DFT results

180° DW on (010) in o-HfO<sub>2</sub> (Pca21), unflipped tetragonal pattern, in-register polar layers, under 0% (a) and -1.5% (b) strain orthogonal to the polar axis
functional: LDA on r2SCAN+rVV10 geometries
remark: not checked against measurements; may be far too low, as this method favours a form midway through the step
domain-wall migration barrier for a one-step shift of the whole wall, with O staying in its cation tetrahedron: 61.1 mJ/m²